| compound | functional | remark | bond strength (BDE, 0 K) [eV] |
|---|---|---|---|
| gas-phase MoH$_2$F$_4$ fragmenting into MoH$_2$F$_3$ and atomic fluorine | r²SCAN-D4//ωB97X-D3(BJ) | not checked against measurements | 4.02 |